HfO<sub>2</sub> in the tetragonal P42/nmc structure with Gd replacing 12.5% of the cations, charge-balanced by vacancies on 3.12% of the O sites, zero external stress, random alloy modelled by one Hf<sub>28</sub>Gd<sub>4</sub>O<sub>62</sub> SQS / r²SCAN+rVV10 (remark: not checked against measurements; the tetragonal cell is distorted, and is tetragonal only on average) / shortest pseudocubic lattice parameter: 5.114 Å / length of the middle pseudocubic axis: 5.118 Å / max(a<sub>pc</sub>, b<sub>pc</sub>, c<sub>pc</sub>): 5.137 Å
tetragonal Hf<sub>0.5</sub>Zr<sub>0.5</sub>O<sub>2</sub> (P42/nmc), in-plane cell vectors of the polar phase's (111) plane scaled by 0% biaxial strain, own orientation of lowest energy, one special quasi-random Hf<sub>16</sub>Zr<sub>16</sub>O<sub>64</sub> cell / r²SCAN (remark: not checked against measurements) / shortest pseudocubic lattice parameter: 5.073 Å / length of the middle pseudocubic axis: 5.075 Å / max(a<sub>pc</sub>, b<sub>pc</sub>, c<sub>pc</sub>): 5.220 Å
monoclinic P21/c HfO<sub>2</sub> with 6.25% cation-site Y doping and 1.56% of O sites vacant for charge compensation, in-plane cell vectors of the polar phase's (001) plane scaled by +3% biaxial strain, own orientation of lowest energy, one special quasi-random Hf<sub>30</sub>Y<sub>2</sub>O<sub>63</sub> cell / r²SCAN+rVV10 (remark: not checked against measurements) / shortest pseudocubic lattice parameter: 5.093 Å / length of the middle pseudocubic axis: 5.185 Å / max(a<sub>pc</sub>, b<sub>pc</sub>, c<sub>pc</sub>): 5.402 Å
monoclinic (P21/c) Hf0.5Zr0.5O2 with Y on 6.25% of the cation sites, Gd on 6.25% of the cation sites and compensating vacancies on 3.12% of the O sites, stress-free, one quasi-random Hf14Zr14Y2Gd2O62 cell / r²SCAN (remark: not checked against measurements) / shortest pseudocubic lattice parameter: 5.181 Å / length of the middle pseudocubic axis: 5.229 Å / max(a<sub>pc</sub>, b<sub>pc</sub>, c<sub>pc</sub>): 5.339 Å
ZrO<sub>2</sub> in the tetragonal P42/nmc structure with Nd replacing 12.5% of the cations, charge-balanced by vacancies on 3.12% of the O sites, zero external stress, random alloy modelled by one Zr<sub>28</sub>Nd<sub>4</sub>O<sub>62</sub> SQS / r²SCAN (remark: not checked against measurements) / shortest pseudocubic lattice parameter: 5.158 Å / length of the middle pseudocubic axis: 5.161 Å / max(a<sub>pc</sub>, b<sub>pc</sub>, c<sub>pc</sub>): 5.210 Å
monoclinic (P21/c) ZrO2 with Sr on 3.12% of the cation sites and compensating vacancies on 1.56% of the O sites, clamped to the polar phase's (001) plane at 0% biaxial strain, in its own lowest orientation, one quasi-random Zr31SrO63 cell / r²SCAN+rVV10 (remark: not checked against measurements) / shortest pseudocubic lattice parameter: 5.066 Å / length of the middle pseudocubic axis: 5.281 Å / max(a<sub>pc</sub>, b<sub>pc</sub>, c<sub>pc</sub>): 5.290 Å
monoclinic P21/c ZrO<sub>2</sub> doped with 6.25% Ce on the cation sites, in-plane cell vectors of the polar phase's (001) plane scaled by +3% biaxial strain, own orientation of lowest energy, one special quasi-random Zr<sub>30</sub>Ce<sub>2</sub>O<sub>64</sub> cell / PBEsol (remark: not checked against measurements) / shortest pseudocubic lattice parameter: 5.130 Å / length of the middle pseudocubic axis: 5.229 Å / max(a<sub>pc</sub>, b<sub>pc</sub>, c<sub>pc</sub>): 5.432 Å
monoclinic P21/c ZrO<sub>2</sub> doped with 12.5% Ti on the cation sites, in-plane cell vectors of the polar phase's (001) plane scaled by +2% biaxial strain, own orientation of lowest energy, one special quasi-random Zr<sub>28</sub>Ti<sub>4</sub>O<sub>64</sub> cell / r²SCAN (remark: not checked against measurements) / shortest pseudocubic lattice parameter: 5.117 Å / length of the middle pseudocubic axis: 5.130 Å / max(a<sub>pc</sub>, b<sub>pc</sub>, c<sub>pc</sub>): 5.401 Å
non-polar orthorhombic Hf<sub>0.5</sub>Zr<sub>0.5</sub>O<sub>2</sub> (space group Pbcn) doped with 25 cat.% Ti, zero external stress, random alloy modelled by one Hf<sub>12</sub>Zr<sub>12</sub>Ti<sub>8</sub>O<sub>64</sub> SQS / r²SCAN+rVV10 (remark: not checked against measurements) / shortest pseudocubic lattice parameter: 4.858 Å / length of the middle pseudocubic axis: 5.118 Å / max(a<sub>pc</sub>, b<sub>pc</sub>, c<sub>pc</sub>): 5.639 Å
Ti:HfO<sub>2</sub> in the antipolar Pbca phase, 6.25 cation% Ti, in-plane cell vectors of the polar phase's (001) plane scaled by -1% biaxial strain, own orientation of lowest energy, one special quasi-random Hf<sub>30</sub>Ti<sub>2</sub>O<sub>64</sub> cell / PBEsol (remark: not checked against measurements) / shortest pseudocubic lattice parameter: 4.949 Å / length of the middle pseudocubic axis: 5.052 Å / max(a<sub>pc</sub>, b<sub>pc</sub>, c<sub>pc</sub>): 5.167 Å
Sn:HfO<sub>2</sub> in the antipolar Pbca phase, 3.12 cation% Sn, zero external stress, random alloy modelled by one Hf<sub>31</sub>SnO<sub>64</sub> SQS / PBEsol (remark: not checked against measurements) / shortest pseudocubic lattice parameter: 4.992 Å / length of the middle pseudocubic axis: 5.047 Å / max(a<sub>pc</sub>, b<sub>pc</sub>, c<sub>pc</sub>): 5.218 Å
tetragonal (P42/nmc) ZrO2 with Al on 6.25% of the cation sites and V on 6.25% of the cation sites, stress-free, one quasi-random Zr28Al2V2O64 cell / r²SCAN (remark: not checked against measurements; the tetragonal cell is distorted, and is tetragonal only on average) / shortest pseudocubic lattice parameter: 5.075 Å / length of the middle pseudocubic axis: 5.089 Å / max(a<sub>pc</sub>, b<sub>pc</sub>, c<sub>pc</sub>): 5.234 Å
Co-doped orthorhombic Pbcn Hf<sub>0.5</sub>Zr<sub>0.5</sub>O<sub>2</sub> with 3.12% of cation sites doped and charge-compensating O vacancies on 1.56% of O sites, zero external stress, random alloy modelled by one Zr<sub>16</sub>Hf<sub>15</sub>CoO<sub>63</sub> SQS / r²SCAN (remark: not checked against measurements) / shortest pseudocubic lattice parameter: 4.946 Å / length of the middle pseudocubic axis: 5.232 Å / max(a<sub>pc</sub>, b<sub>pc</sub>, c<sub>pc</sub>): 5.720 Å
monoclinic P21/c ZrO<sub>2</sub> with 6.25% cation-site Y doping and 1.56% of O sites vacant for charge compensation, in-plane cell vectors of the polar phase's (001) plane scaled by +1% biaxial strain, own orientation of lowest energy, one special quasi-random Zr<sub>30</sub>Y<sub>2</sub>O<sub>63</sub> cell / PBEsol (remark: not checked against measurements) / shortest pseudocubic lattice parameter: 5.116 Å / length of the middle pseudocubic axis: 5.273 Å / max(a<sub>pc</sub>, b<sub>pc</sub>, c<sub>pc</sub>): 5.318 Å
ZrO<sub>2</sub> (polar orthorhombic Pca2₁) doped with Sc on 6.25% of the cation sublattice and charge-balanced by vacancies on 1.56% of O sites, in-plane cell vectors of the polar phase's (001) plane scaled by -3% biaxial strain, own orientation of lowest energy, one special quasi-random Zr<sub>30</sub>Sc<sub>2</sub>O<sub>63</sub> cell / PBEsol (remark: not checked against measurements) / shortest pseudocubic lattice parameter: 4.898 Å / length of the middle pseudocubic axis: 5.089 Å / max(a<sub>pc</sub>, b<sub>pc</sub>, c<sub>pc</sub>): 5.310 Å
tantalum- and nitrogen-doped tetragonal Hf<sub>0.5</sub>Zr<sub>0.5</sub>O<sub>2</sub> (space group P42/nmc) with Ta on 6.25% of the cation sites and N on 3.12% of the anion sites, zero external stress, random alloy modelled by one Hf<sub>15</sub>Zr<sub>15</sub>Ta<sub>2</sub>O<sub>62</sub>N<sub>2</sub> SQS / PBEsol (remark: not checked against measurements) / shortest pseudocubic lattice parameter: 5.057 Å / length of the middle pseudocubic axis: 5.061 Å / max(a<sub>pc</sub>, b<sub>pc</sub>, c<sub>pc</sub>): 5.189 Å